Computed values

compound  system  method  remark  result
amorphous In-Zn oxide (In:Zn = 1:2)  Zn atom (bonded to 4 O; 2.45 Å from the defect) at interstitial H (charge -1; as a hydroxyl; nearest metals Zn at 2.2 Å, Zn at 2.5 Å, Zn at 2.6 Å, In at 2.8 Å and In at 2.9 Å)  HSE06 on r²SCAN geometries  such values missed their lab check; a learned potential made the glass; it may ionize in a larger cell; metals trap two of the electrons, and in HSE06 such forms are almost never as stable as charge +1  ⁶⁷Zn quadrupole coupling C_Q (eQV_zz/h) -24.4 MHz
amorphous In-Zn oxide (In:Zn = 1:3)  Zn atom (bonded to 4 O at 1.88 to 1.96 Å), defect-free, quenched sample 6  r²SCAN with semicore states  such values missed their lab check; a learned potential made the glass; the sign means little, as η is near 1  ⁶⁷Zn quadrupole coupling C_Q (eQV_zz/h) -14.6 MHz
a-InGaZnO (In:Ga:Zn = 1:2:1)  Zn atom (bonded to 4 O; 2.70 Å from the defect) at interstitial H (charge -1; as H on metal; nearest metals Ga at 1.6 Å, Ga at 2.7 Å, Zn at 2.7 Å, Zn at 3.0 Å and Zn at 3.3 Å)  r2SCAN  such values missed their lab check; a learned potential made the glass; usually not the lowest form at this charge  ⁶⁷Zn quadrupole coupling C_Q (eQV_zz/h) -11.1 MHz; EFG asymmetry parameter η 0.83
amorphous Ga-Zn-O with Ga:Zn = 1:5  Zn atom (bonded to 5 O; to 4 O without the defect; 2.80 Å from the defect) at interstitial H (charge -1; as a hydroxyl; nearest metals Zn at 2.4 Å, Zn at 2.5 Å, Zn at 2.5 Å, Zn at 2.8 Å and Zn at 3.1 Å)  r2SCAN  such values missed their lab check; a learned potential made the glass; it may ionize in a larger cell; metals trap two of the electrons, and in HSE06 such forms are almost never as stable as charge +1  ⁶⁷Zn quadrupole coupling C_Q (eQV_zz/h) -15.1 MHz; EFG asymmetry parameter η 0.82
amorphous Ga-Zn-O with Ga:Zn = 1:2  Zn atom (neighbours O at 1.91, 1.97, 1.98 and 2.04 Å; nearest metal Zn at 2.77 Å; 3.56 Å from the defect) at interstitial H (charge +1; as a hydroxyl; nearest metals Ga at 2.5 Å, Zn at 2.6 Å, Zn at 2.7 Å, Ga at 2.8 Å and Zn at 3.0 Å)  LAK on r²SCAN geometries  such values missed their lab check; a learned potential made the glass; includes a lasting rearrangement of the glass; the sign means little, as η is near 1  ⁶⁷Zn quadrupole coupling C_Q (eQV_zz/h) -16.5 MHz; EFG asymmetry parameter η 0.95
amorphous Ga-Zn oxide (Ga:Zn = 1:1)  Zn atom (bonded to 4 O at 1.91 to 2.01 Å), defect-free, quenched sample 7  r²SCAN with semicore states  such values missed their lab check; a learned potential made the glass  ⁶⁷Zn quadrupole coupling C_Q (eQV_zz/h) 18.8 MHz
amorphous In-Ga-Zn oxide (In:Ga:Zn = 1:3:6)  Zn atom (bonded to 4 O; to 5 O without the defect; 2.59 Å from the defect) at an O vacancy holding one H (charge -1; as H on metal; the missing O was bonded to 1 Ga and 3 Zn; nearest metals Ga at 1.8 Å, Zn at 2.0 Å, Zn at 2.0 Å, Zn at 2.6 Å and In at 3.3 Å)  HSE06 on r²SCAN geometries  such values missed their lab check; a learned potential made the glass; it may ionize in a larger cell; metals trap two of the electrons, and in HSE06 such forms are almost never as stable as charge +1  ⁶⁷Zn quadrupole coupling C_Q (eQV_zz/h) 17.0 MHz
amorphous In-Zn-O with In:Zn = 1:5  Zn atom (bonded to 4 O; 2.41 Å from the defect) at an O vacancy (charge +2; the missing O was bonded to 4 Zn; nearest metals Zn at 2.1 Å, Zn at 2.4 Å, Zn at 2.5 Å, Zn at 3.1 Å and Zn at 3.2 Å)  HSE06 on r²SCAN geometries  such values missed their lab check; a learned potential made the glass; includes a lasting rearrangement of the glass  ⁶⁷Zn quadrupole coupling C_Q (eQV_zz/h) 40.9 MHz
a-InGaZnO (In:Ga:Zn = 5:1:6)  Zn atom (bonded to 4 O; 3.64 Å from the defect) at an O vacancy (charge 0; the missing O was bonded to 1 In, 1 Ga and 2 Zn; nearest metals Ga at 1.4 Å, Zn at 1.6 Å, Zn at 1.7 Å, In at 2.7 Å and Zn at 3.3 Å)  LAK on r²SCAN geometries  such values missed their lab check; a learned potential made the glass  ⁶⁷Zn quadrupole coupling C_Q (eQV_zz/h) 27.9 MHz
a-InGaZnO (In:Ga:Zn = 2:1:3)  Zn atom (bonded to 4 O; to 5 O without the defect; 2.47 Å from the defect) at an O vacancy holding two H (charge 0; as two H on metals; the missing O was bonded to 3 In and 1 Zn; nearest metals In at 2.0 Å, In at 2.1 Å, Zn at 2.5 Å, In at 2.6 Å and Zn at 3.2 Å)  LAK on r²SCAN geometries  such values missed their lab check; a learned potential made the glass  ⁶⁷Zn quadrupole coupling C_Q (eQV_zz/h) 21.7 MHz
amorphous In-Zn oxide (In:Zn = 1:1)  Zn atom (bonded to 4 O at 1.97 to 2.15 Å), defect-free, quenched sample 6  r²SCAN with semicore states  such values missed their lab check; a learned potential made the glass  ⁶⁷Zn quadrupole coupling C_Q (eQV_zz/h) 22.7 MHz
a-InGaZnO (In:Ga:Zn = 5:1:3)  Zn atom (bonded to 5 O; 2.38 Å from the defect) at interstitial H (charge +1; as a hydroxyl; nearest metals Zn at 2.4 Å, Ga at 2.4 Å, In at 2.4 Å, In at 2.5 Å and Zn at 2.6 Å)  LAK on r²SCAN geometries  such values missed their lab check; a learned potential made the glass; the sign means little, as η is near 1  ⁶⁷Zn quadrupole coupling C_Q (eQV_zz/h) -21.2 MHz
amorphous Ga-Zn-O with Ga:Zn = 5:1  Zn atom (bonded to 4 O; 3.65 Å from the defect) at interstitial H (charge +1; as a hydroxyl; nearest metals Ga at 2.5 Å, Ga at 2.6 Å, Ga at 3.1 Å, Ga at 3.4 Å and Ga at 3.5 Å)  HSE06 on r²SCAN geometries  such values missed their lab check; a learned potential made the glass  ⁶⁷Zn quadrupole coupling C_Q (eQV_zz/h) 31.1 MHz
a-InGaZnO (In:Ga:Zn = 1:1:4)  Zn atom (neighbours O at 1.97, 2.01 and 2.01 Å; H at 1.65 Å; nearest metal Zn at 2.57 Å; 1.65 Å from the defect) at an O vacancy holding one H (charge +1; as H on metal; the missing O was bonded to 1 In and 2 Zn; nearest metals Zn at 1.7 Å, Zn at 1.7 Å, Zn at 2.8 Å, In at 3.0 Å and In at 3.3 Å)  HSE06 on r²SCAN geometries  such values missed their lab check; a learned potential made the glass; includes a lasting rearrangement of the glass  ⁶⁷Zn quadrupole coupling C_Q (eQV_zz/h) 20.5 MHz; EFG asymmetry parameter η 0.46
amorphous In-Zn-O with In:Zn = 2:1  Zn atom (bonded to 4 O; 3.72 Å from the defect) at interstitial H (charge -1; as a hydroxyl; nearest metals Zn at 2.4 Å, In at 2.8 Å, In at 2.9 Å, In at 3.0 Å and In at 3.1 Å)  HSE06 on r²SCAN geometries  such values missed their lab check; a learned potential made the glass; metals trap two of the electrons, and in HSE06 such forms are almost never as stable as charge +1  ⁶⁷Zn quadrupole coupling C_Q (eQV_zz/h) 16.9 MHz
amorphous-phase InGaZnO4  Zn atom (bonded to 4 O; 3.75 Å from the defect) at an O vacancy holding one H (charge -1; as H on metal; the missing O was bonded to 2 Ga and 1 Zn; nearest metals Ga at 1.5 Å, Ga at 1.5 Å, Zn at 2.0 Å, Zn at 3.8 Å and In at 3.8 Å)  r2SCAN  such values missed their lab check; a learned potential made the glass; metals trap two of the electrons, and in HSE06 such forms are almost never as stable as charge +1  ⁶⁷Zn quadrupole coupling C_Q (eQV_zz/h) 26.1 MHz; EFG asymmetry parameter η 0.81
a-InGaZnO (In:Ga:Zn = 2:1:2)  Zn atom (bonded to 4 O at 1.91 to 2.02 Å), defect-free, melt-quenched sample 7  r²SCAN with semicore states  such values missed their lab check; a learned potential made the glass  ⁶⁷Zn quadrupole coupling C_Q (eQV_zz/h) -23.3 MHz